With HSE06 on r2SCAN geometries, we obtain for an O atom (bonded to 1 In and 2 Ga; 3.75 Å from the defect) at an O vacancy (charge +2; the missing O was bonded to 1 In and 2 Ga; nearest metals Ga at 1.9 Å, Ga at 2.0 Å, In at 2.6 Å, In at 3.0 Å and Zn at 3.5 Å) in low-density non-crystalline InGaZnO$_4$ (mass density 5.24 g/cm³) (remark: such values missed their lab check; a learned potential made the glass) a ¹⁷O quadrupole coupling constant (C_Q) of 5.68 MHz.
With HSE06 on r2SCAN geometries, we obtain for an O atom (bonded to 2 In and 1 Ga at 1.81 to 2.09 Å) in amorphous indium gallium zinc oxide with an atomic ratio of In:Ga:Zn = 2:2:1 (defect-free, quenched sample 2) (remark: such values missed their lab check; a learned potential made the glass) a ¹⁷O quadrupole coupling constant (C_Q) of 5.50 MHz.
With DFT (r2SCAN), we obtain for an O atom (bonded to 1 In, 1 Ga and 2 Zn at 1.88 to 2.17 Å) in amorphous indium gallium zinc oxide with an atomic ratio of In:Ga:Zn = 2:1:3 (defect-free, quenched sample 2) (remark: such values missed their lab check; a learned potential made the glass) a ¹⁷O quadrupole coupling constant (C_Q) of -4.12 MHz and a η (EFG) of 0.59.
With HSE06 on r2SCAN geometries, we obtain for an O atom (bonded to 2 In and 2 Zn; 3.23 Å from the defect) at an O vacancy holding one H (charge +1; as H on metal; the missing O was bonded to 2 In and 1 Zn; nearest metals In at 2.1 Å, In at 2.1 Å, Zn at 2.2 Å, In at 3.2 Å and Zn at 3.2 Å) in amorphous indium gallium zinc oxide with an atomic ratio of In:Ga:Zn = 5:1:3 (remark: such values missed their lab check; a learned potential made the glass) a ¹⁷O quadrupole coupling constant (C_Q) of 5.59 MHz.
Calculations on an O atom (bonded to 2 In and 2 Zn; 2.85 Å from the defect) (the higher in coupling of 2 such) at an O vacancy holding two H (charge 0; as two H on metals; the missing O was bonded to 4 In; nearest metals In at 2.3 Å, In at 2.6 Å, In at 2.6 Å, In at 2.8 Å and Zn at 3.0 Å) in amorphous In-Zn oxide (In:Zn = 1:2) with HSE06 on r2SCAN geometries (remark: such values missed their lab check; a learned potential made the glass) yield a ¹⁷O quadrupole coupling constant (C_Q) of 3.12 MHz.
Calculations on an O atom (bonded to 2 Ga; to 1 In and 2 Ga without the defect; 3.49 Å from the defect) at an O vacancy (charge +2; the missing O was bonded to 1 In and 2 Ga; nearest metals In at 2.1 Å, Ga at 2.6 Å, Ga at 2.7 Å, Zn at 3.2 Å and In at 3.3 Å) in amorphous indium gallium zinc oxide with an atomic ratio of In:Ga:Zn = 2:1:1 with DFT (r2SCAN) (remark: such values missed their lab check; a learned potential made the glass) yield a ¹⁷O quadrupole coupling constant (C_Q) of 4.95 MHz and a η (EFG) of 0.68.
With HSE06 on r2SCAN geometries, we obtain for an O atom (bonded to 4 In at 2.13 to 2.32 Å) in amorphous In-Ga oxide (In:Ga = 3:1) (defect-free, quenched sample 1) (remark: such values missed their lab check; a learned potential made the glass) a ¹⁷O quadrupole coupling constant (C_Q) of -2.12 MHz.
Calculations on an O atom (bonded to 2 Ga and 2 Zn at 1.86 to 2.49 Å) in non-crystalline Ga-Zn oxide of metal composition Ga:Zn = 2:1 (defect-free, quenched sample 2) with LAK on r2SCAN geometries (remark: such values missed their lab check; a learned potential made the glass) yield a ¹⁷O quadrupole coupling constant (C_Q) of 5.25 MHz.
With LAK on r2SCAN geometries, we obtain for an O atom (bonded to 3 Ga; to 1 In and 3 Ga without the defect; 2.81 Å from the defect) at an O vacancy holding one H (charge -1; as H on metal; the missing O was bonded to 1 In and 2 Ga; nearest metals Ga at 1.7 Å, In at 1.8 Å, Ga at 2.3 Å, Ga at 3.2 Å and Ga at 3.3 Å) in amorphous indium gallium zinc oxide with an atomic ratio of In:Ga:Zn = 1:4:1 (remark: such values missed their lab check; a learned potential made the glass; metals trap two of the electrons, and in HSE06 such forms are almost never as stable as charge +1; the sign means little, as η is near 1) a ¹⁷O quadrupole coupling constant (C_Q) of -2.83 MHz.
Calculations on an O atom (neighbours Ga at 1.80 Å (which has 4 O), Ga at 1.86 Å (4 O), Zn at 1.96 Å (4 O); 3.42 Å from the defect) at interstitial H (charge -1; as H on metal; nearest metals Zn at 1.7 Å, Zn at 1.8 Å, Ga at 2.2 Å, Zn at 2.9 Å and Zn at 3.1 Å) in amorphous indium gallium zinc oxide with an atomic ratio of In:Ga:Zn = 1:1:2 with DFT (r2SCAN) (remark: such values missed their lab check; a learned potential made the glass; usually not the lowest form at this charge; includes a lasting rearrangement of the glass) yield a ¹⁷O quadrupole coupling constant (C_Q) of 4.34 MHz and a η (EFG) of 0.87.
Calculations on an O atom (bonded to 1 In, 1 Ga and 2 Zn; 3.69 Å from the defect) at interstitial H (charge -1; as a hydroxyl; nearest metals Zn at 2.3 Å, In at 2.6 Å, Ga at 2.7 Å, In at 2.8 Å and Ga at 2.8 Å) in amorphous indium gallium zinc oxide with an atomic ratio of In:Ga:Zn = 1:1:4 with HSE06 on r2SCAN geometries (remark: such values missed their lab check; a learned potential made the glass; it may ionize in a larger cell; metals trap two of the electrons, and in HSE06 such forms are almost never as stable as charge +1) yield a ¹⁷O quadrupole coupling constant (C_Q) of -1.90 MHz.
With HSE06 on r2SCAN geometries, we obtain for an O atom (bonded to 1 In, 1 Ga and 1 Zn; 3.77 Å from the defect) at interstitial H (charge +1; as a hydroxyl; nearest metals In at 2.6 Å, In at 2.7 Å, In at 2.8 Å, Ga at 2.8 Å and In at 2.9 Å) in amorphous indium gallium zinc oxide with an atomic ratio of In:Ga:Zn = 3:1:2 (remark: such values missed their lab check; a learned potential made the glass) a ¹⁷O quadrupole coupling constant (C_Q) of 4.67 MHz.
With HSE06 on r2SCAN geometries, we obtain for an O atom (bonded to 1 In and 3 Zn; 3.51 Å from the defect) at interstitial H (charge +1; as a hydroxyl; nearest metals Zn at 2.4 Å, Zn at 2.4 Å, In at 2.5 Å, Zn at 2.8 Å and In at 2.9 Å) in amorphous indium gallium zinc oxide with an atomic ratio of In:Ga:Zn = 5:1:6 (remark: such values missed their lab check; a learned potential made the glass) a ¹⁷O quadrupole coupling constant (C_Q) of -3.08 MHz.
Calculations on an O atom (bonded to 2 In and 2 Ga; 3.11 Å from the defect) at an O vacancy holding two H (charge +2; as one H on metal and a hydroxyl; the missing O was bonded to 1 In and 2 Ga; nearest metals In at 2.0 Å, Ga at 2.2 Å, Ga at 2.2 Å, Ga at 3.2 Å and In at 3.3 Å) in amorphous In-Ga oxide (In:Ga = 1:1) with DFT (r2SCAN) (remark: such values missed their lab check; a learned potential made the glass; the structure isn't a minimum in HSE06) yield a ¹⁷O quadrupole coupling constant (C_Q) of 3.94 MHz and a η (EFG) of 0.64.
Calculations on an O atom (bonded to 3 Ga at 1.82 to 1.91 Å) in amorphous Ga2O3 (defect-free, quenched sample 1) with r2SCAN with semicore states (remark: such values missed their lab check; a learned potential made the glass) yield a ¹⁷O quadrupole coupling constant (C_Q) of 6.21 MHz.
With HSE06 on r2SCAN geometries, we obtain for an O atom (bonded to 1 In and 3 Ga at 1.87 to 2.18 Å) in amorphous indium gallium zinc oxide with an atomic ratio of In:Ga:Zn = 1:2:1 (defect-free, quenched sample 2) (remark: such values missed their lab check; a learned potential made the glass) a ¹⁷O quadrupole coupling constant (C_Q) of -3.43 MHz.
Calculations on an O atom (bonded to 3 Ga; 3.44 Å from the defect) at interstitial H (charge -1; as a hydroxyl; nearest metals Ga at 2.4 Å, Ga at 2.6 Å, Ga at 2.6 Å, Ga at 2.8 Å and Zn at 2.8 Å) in amorphous Ga-Zn oxide (Ga:Zn = 5:1) with HSE06 on r2SCAN geometries (remark: such values missed their lab check; a learned potential made the glass; it may ionize in a larger cell; metals trap two of the electrons, and in HSE06 such forms are almost never as stable as charge +1; includes a lasting rearrangement of the glass) yield a ¹⁷O quadrupole coupling constant (C_Q) of 6.05 MHz.
Calculations on an O atom (bonded to 2 Ga and 1 Zn; to 1 In, 2 Ga and 1 Zn without the defect; 3.84 Å from the defect) at an O vacancy (charge +2; the missing O was bonded to 2 In, 1 Ga and 1 Zn; nearest metals Zn at 2.0 Å, In at 2.3 Å, In at 2.4 Å, Ga at 2.5 Å and Ga at 2.7 Å) in amorphous indium gallium zinc oxide with an atomic ratio of In:Ga:Zn = 4:2:3 with DFT (r2SCAN) (remark: such values missed their lab check; a learned potential made the glass; the sign means little, as η is near 1) yield a ¹⁷O quadrupole coupling constant (C_Q) of -3.37 MHz and a η (EFG) of 0.98.
Calculations on an O atom (bonded to 1 In and 3 Zn; 2.48 Å from the defect) at interstitial H (charge -1; as H on metal; nearest metals Zn at 1.7 Å, Zn at 1.9 Å, Zn at 2.3 Å, Zn at 2.6 Å and Zn at 3.1 Å) in non-crystalline In-Zn oxide of metal composition In:Zn = 1:5 with LAK on r2SCAN geometries (remark: such values missed their lab check; a learned potential made the glass; usually not the lowest form at this charge) yield a ¹⁷O quadrupole coupling constant (C_Q) of 2.53 MHz.
Calculations on an O atom (bonded to 2 In and 2 Zn; 3.69 Å from the defect) at an O vacancy holding one H (charge +1; as H on metal; the missing O was bonded to 4 Zn; nearest metals Zn at 1.7 Å, Zn at 2.0 Å, Zn at 2.4 Å, Zn at 2.6 Å and Zn at 3.4 Å) in non-crystalline In-Zn oxide of metal composition In:Zn = 1:3 with DFT (r2SCAN) (remark: such values missed their lab check; a learned potential made the glass; includes a lasting rearrangement of the glass) yield a ¹⁷O quadrupole coupling constant (C_Q) of 1.99 MHz and a η (EFG) of 0.29.
Calculations on an O atom (bonded to 1 In, 1 Ga and 1 Zn at 1.83 to 2.08 Å) in amorphous indium gallium zinc oxide with an atomic ratio of In:Ga:Zn = 1:3:2 (defect-free, quenched sample 4) with DFT (r2SCAN) (remark: such values missed their lab check; a learned potential made the glass) yield a ¹⁷O quadrupole coupling constant (C_Q) of 4.35 MHz and a η (EFG) of 0.82.
Calculations on an O atom (bonded to 4 In; 2.83 Å from the defect) (the higher in coupling of 2 such) at an O vacancy holding one H (charge +1; as H on metal; the missing O was bonded to 4 In; nearest metals In at 1.9 Å, In at 2.2 Å, In at 2.3 Å, In at 2.5 Å and In at 3.7 Å) in non-crystalline In$_2$O$_3$ with HSE06 on r2SCAN geometries (remark: such values missed their lab check; a learned potential made the glass; the sign means little, as η is near 1) yield a ¹⁷O quadrupole coupling constant (C_Q) of 2.85 MHz.
Calculations on an O atom (bonded to 1 In, 2 Ga and 1 Zn; to 1 In and 2 Ga without the defect; 2.94 Å from the defect) at an O vacancy holding one H (charge +1; as H on metal; the missing O was bonded to 1 In and 2 Ga; nearest metals Ga at 2.1 Å, Ga at 2.4 Å, In at 2.7 Å, Zn at 3.2 Å and Zn at 3.2 Å) in amorphous indium gallium zinc oxide with an atomic ratio of In:Ga:Zn = 2:1:2 with HSE06 on r2SCAN geometries (remark: such values missed their lab check; a learned potential made the glass) yield a ¹⁷O quadrupole coupling constant (C_Q) of 2.69 MHz.
With DFT (r2SCAN), we obtain for an O atom (bonded to 3 In and 1 Zn; 2.78 Å from the defect) at an O vacancy (charge +2; the missing O was bonded to 3 In and 1 Zn; nearest metals Zn at 2.1 Å, In at 2.2 Å, In at 2.3 Å, In at 2.3 Å and Ga at 3.4 Å) in amorphous indium gallium zinc oxide with an atomic ratio of In:Ga:Zn = 10:1:1 (remark: such values missed their lab check; a learned potential made the glass) a ¹⁷O quadrupole coupling constant (C_Q) of 3.36 MHz and a η (EFG) of 0.38.